DFT results

Crystal; Case; Functional; Remark; Zinc-67 quadrupolar coupling C_Q [MHz]; η_Q
amorphous In-Zn mixed oxide with a molar In-to-Zn ratio of 1:3; "Zn atom (bonded to 4 O; to 5 O without the defect; 2.94 Å from the defect) at interstitial H (charge -1; as a hydroxyl; nearest metals In at 2.4 Å, Zn at 2.5 Å, Zn at 2.6 Å, Zn at 2.8 Å and Zn at 2.9 Å)"; DFT (r2SCAN); "such values missed their lab check; a learned potential made the glass; it may ionize in a larger cell; metals trap two of the electrons, and in HSE06 such forms are almost never as stable as charge +1; includes a lasting rearrangement of the glass"; -18.8; 0.28
low-density amorphous structure of InGaZnO4 at 5.24 grams per cubic centimetre; "Zn atom (bonded to 4 O; 3.59 Å from the defect) at an O vacancy holding one H (charge +1; as H on metal; the missing O was bonded to 2 Ga and 1 Zn; nearest metals Ga at 1.8 Å, Zn at 2.0 Å, Ga at 2.7 Å, Zn at 3.1 Å and Zn at 3.6 Å)"; DFT (r2SCAN); "such values missed their lab check; a learned potential made the glass"; -16.4; 0.74